* wurtzite-structure ZnS with 41.7% of its cation sites occupied by Ca, σ = 0, single SQS configuration, Zn28Ca20S48: r2SCAN+rVV10 density 3.142 g/cm³, effective polar phonon frequency (perpendicular to c) 222 cm-1, effective polar phonon frequency (along c) 199 cm-1
* cubic Ir (Fm-3m), random distribution of Sn on the Ir sublattice, N_defects/N_sites = 5.8/100: PBEsol density 21.7 g/cm³, volume change from the perfect crystal with as many sites (uncertain by 0.5 points or more) 2.1 %
* cubic W (Im-3m), random distribution of Zr on the W sublattice, N_defects/N_sites = 12.0/100: PBEsol density 17.9 g/cm³, volume change from the perfect crystal with as many sites (uncertain by 0.5 points or more) 3.3 %
* solid Al(C13H25N2)(C4H9)2 (C13H25N2 has SMILES CC(=CC(C)=NC(C)(C)C)[N-]C(C)(C)C, C4H9 has SMILES [CH2-]C(C)C), molecular crystal, sp. gr. P21/c, Z(primitive) = 4: rev-vdW-DF2 density 1.077 g/cm³, lattice constant along the unique axis 25.072 Å
* polar orthorhombic (Pca21) HfO2 with Sc on 3.12% of the cation sites and P on 3.12% of the cation sites, stress-free, one quasi-random Hf30ScPO64 cell: r2SCAN+rVV10 density 10.093 g/cm³, effective polar phonon frequency 307 cm-1
* wurtzite-structure BeO with 25% of its cation sites occupied by Zn, σ = 0, single SQS configuration, Be36Zn12O48: r2SCAN+rVV10 density 4.110 g/cm³, effective polar phonon frequency (perpendicular to c) 605 cm-1, effective polar phonon frequency (along c) 573 cm-1
* Ta (Im-3m), randomly placed Sn atoms on Ta sites, 6.0 per 100 lattice sites: PBEsol density 16.6 g/cm³, volume change from the perfect crystal with as many sites (uncertain by 0.5 points or more) 1.1 %
* solid Cu2(C6H6F9O3P)4(O2CCF3)2 (C6H6F9O3P has SMILES FC(F)(F)COP(OCC(F)(F)F)OCC(F)(F)F), disordered molecular crystal modeled as ordered, space group P21/c, 2 formula units in the primitive cell: rev-vdW-DF2 density 2.063 g/cm³, lattice constant along the unique axis 11.832 Å, lowest optical phonon wavenumber at Γ 17 cm-1
* monoclinic (P21/c) HfO2 with Ag on 6.25% of the cation sites and compensating vacancies on 4.69% of the O sites, stress-free, one quasi-random Hf30Ag2O61 cell: r2SCAN+rVV10 density 9.872 g/cm³, effective polar phonon frequency 343 cm-1
* P42/nmc ZrO2 containing 3.12 cation% Sr, compensating O vacancies on 1.56% and further uncompensated O vacancies on 3.12% of the O sites, σ = 0, single SQS configuration, Zr31SrO61: r2SCAN+rVV10 density 5.997 g/cm³, effective polar phonon frequency 210 cm-1
* solid Ce(C13H32N3Si2)(hmds)2 (C13H32N3Si2 has SMILES CC(C)N=C([N-]C(C)C)N([Si](C)(C)C)[Si](C)(C)C), molecular crystal, sp. gr. P21/c, Z(primitive) = 4: rev-vdW-DF2 density 1.240 g/cm³, lattice constant along the unique axis 17.746 Å